DFT results

Formula	System	Theory	Remark	Result	measured
3C-SiC(001) contacted by WRh3	-	r2SCAN with HSE06 band edges	this method failed its lab check	electron injection barrier 0.70 eV; hole injection barrier 1.53 eV	-
Ge(111) contacted by ZrC	-	r2SCAN with HSE06 band edges	this method failed its lab check	electron injection barrier 0.42 eV; hole injection barrier 0.23 eV	-
Fm-3m Al(111) on I-42m Zr3GeO8(101)	-	r2SCAN+rVV10 with HSE06 band edges	this method failed a lab check: a barrier's change between two metals on one substrate	electron injection barrier 1.05 eV; hole injection barrier 4.67 eV	-
Ge(111) contacted by TaTe2	-	r2SCAN with HSE06 band edges	this method failed its lab check	electron injection barrier 0.68 eV; hole injection barrier -0.03 eV	-
Pd(111) (Fm-3m)/InF3(0001) (R-3c) contact	-	r2SCAN+rVV10 with HSE06 band edges	this method failed a lab check: a barrier's change between two metals on one substrate	electron injection barrier 1.75 eV; hole injection barrier 4.69 eV	-
V(110)/1L-α-In2Se3 (tetrahedral In down) junction	-	r2SCAN+rVV10 with HSE06 band edges	the sheet didn't stay whole; this method failed a lab check: a barrier's change between two contacts, against spectra	electron injection barrier 0.604 eV; hole injection barrier 0.933 eV	-
tellurium substituting for arsenic at the Ag(110)/GaAs(110) interface	2.2·10¹⁴ at./cm²	r²SCAN	a lone dopant may differ; an idealized interface; this method failed its lab check on Si and Ge	electron Schottky barrier height 0.58 eV; p-type SBH 0.38 eV	-
CdS(000-1) contacted by TiSi	-	r2SCAN with HSE06 band edges	this method failed a lab check: a barrier's change between two contacts on one III–V crystal; this method failed a lab check: a barrier's change between two nitrides or other such compounds on Si or Ge	electron injection barrier 0.30 eV; hole injection barrier 1.86 eV	-
Pm-3m ScRh3(111) on Cmc21 Al4CO4(010)	-	r2SCAN+rVV10 with HSE06 band edges	this method failed a lab check: a barrier's change between two metals on one substrate	electron injection barrier 2.27 eV; hole injection barrier 2.94 eV	-
C2/m Sr2Ru3O10(100) on F-43m AlAs(110)	-	r2SCAN+rVV10 with HSE06 band edges	this method failed a lab check: a barrier's change between two metals on one substrate	electron injection barrier 0.98 eV; hole injection barrier 1.00 eV	-
3C-SiC(110) contacted by ErPt2	-	r2SCAN with HSE06 band edges	this method failed its lab check; 4f levels left out	electron injection barrier 0.58 eV; hole injection barrier 1.64 eV	-
α-Ga2O3(0001) contacted by Ta2B	-	r2SCAN with HSE06 band edges	this method failed its lab check	electron injection barrier 0.58 eV; hole injection barrier 4.04 eV	-
Si in place of Ga at the interface of ErAs(001) on GaAs(001), ending in As	1.56×10¹⁴ per cm²	HSE06	a nearly equal site gives another shift; the Fermi level reaches a band edge; a lone dopant may differ; an idealized interface; the same calculation in r2SCAN failed its lab check on Si and Ge	electron Schottky barrier height 0.74 eV; p-type SBH 0.61 eV	-
Ru(10-11)/1L-ZrS3 junction	-	r2SCAN+rVV10 with HSE06 band edges	the sheet didn't stay whole; this method failed a lab check: a barrier's change between two contacts, against spectra	electron injection barrier 0.128 eV; hole injection barrier 1.896 eV	-
InGaP2(001) contacted by Ru2B3	-	r2SCAN with HSE06 band edges	this method failed its lab check	electron injection barrier 0.86 eV; hole injection barrier 0.88 eV	-
GaAs(001) contacted by CaSi	-	r2SCAN with HSE06 band edges	this method failed a lab check: a barrier's change between two contacts on one III–V crystal; this method failed a lab check: a barrier's change between two nitrides or other such compounds on Si or Ge	electron injection barrier 0.30 eV; hole injection barrier 0.92 eV	-
Si(001) contacted by IrSi, with Ba segregation	-	r2SCAN with HSE06 band edges	this method failed its lab check	electron injection barrier 0.44 eV; hole injection barrier 0.68 eV	-
InAlP2(001) contacted by PdIn	-	r2SCAN with HSE06 band edges	this method failed a lab check: a barrier's change between two contacts on one III–V crystal; this method failed a lab check: a barrier's change between two nitrides or other such compounds on Si or Ge	electron injection barrier 1.28 eV; hole injection barrier 0.95 eV	-
PrH2(111) (Fm-3m)/RuSi(100) (P213) contact	-	r2SCAN+rVV10 with HSE06 band edges	this method failed a lab check: a barrier's change between two metals on one substrate; 4f levels left out	electron injection barrier 0.44 eV; hole injection barrier 0.26 eV	-
Si(001) contacted by Zr2Si, with In segregation	-	r2SCAN with HSE06 band edges	this method failed its lab check	electron injection barrier 0.40 eV; hole injection barrier 0.72 eV	-
monolayer h-BN on W(111)	-	r2SCAN+rVV10 with HSE06 band edges	-	electron injection barrier 2.083 eV; hole injection barrier 3.538 eV	-
a-TiO1.22N0.52 gate dielectric on GaN	-	r2SCAN with hybrid band edges	a learned potential made the glass; this method failed a lab check: barrier for electrons	electron injection barrier 0.039 eV	-
film of Ni(001) on β-gallia-structured Ga2O3(010)	-	r2SCAN+rVV10 with HSE06 band edges	-	electron injection barrier 1.11 eV	Ni on Ga2O3 (β): Schottky barrier for electrons = 1.1 eV (2.8e+17 carriers per cm³, n-type, H3PO4 etched, ideality factor 1.05, I-V and C-V)
H-terminated diamond(111) contacted by Ta2Co	-	r2SCAN with HSE06 band edges	this method failed its lab check	electron injection barrier 4.21 eV; hole injection barrier 1.09 eV	-
TiSi2(010) (Cmcm)/MnS(100) (Fm-3m) contact	-	r2SCAN+rVV10 with HSE06 band edges	this method failed a lab check: a barrier's change between two metals on one substrate	electron injection barrier 1.62 eV; hole injection barrier 1.20 eV	-
Pm-3m YMg(110) on Ia-3 Gd2O3(110)	-	r2SCAN+rVV10 with HSE06 band edges	this method failed a lab check: a barrier's change between two metals on one substrate; 4f levels left out	electron injection barrier 0.93 eV; hole injection barrier 4.46 eV	-
c-BN(001) contacted by PdCoO2	-	r2SCAN with HSE06 band edges	this method failed its lab check	electron injection barrier 4.80 eV; hole injection barrier 0.98 eV	-
R-3m SrSn2As2(0001) on Pca21 HfO2(100)	-	r2SCAN+rVV10 with HSE06 band edges	this method failed a lab check: a barrier's change between two metals on one substrate	electron injection barrier 1.67 eV; hole injection barrier 4.37 eV	-
AlN(000-1) contacted by Zr3In	-	r2SCAN with HSE06 band edges	this method failed its lab check	electron injection barrier 0.64 eV; hole injection barrier 4.97 eV	-
H-terminated diamond(001) contacted by TiNi	-	r2SCAN with HSE06 band edges	this method failed its lab check	electron injection barrier 3.17 eV; hole injection barrier 2.13 eV	-
Ge(111) contacted by Nb3Rh	-	r2SCAN with HSE06 band edges	this method failed its lab check	electron injection barrier 0.38 eV; hole injection barrier 0.27 eV	-
monolayer WSe2 on MoSi2(110)	-	r2SCAN+rVV10 with HSE06 band edges	this method failed a lab check: a barrier's change between two contacts, against spectra	electron injection barrier 0.568 eV; hole injection barrier 1.181 eV	-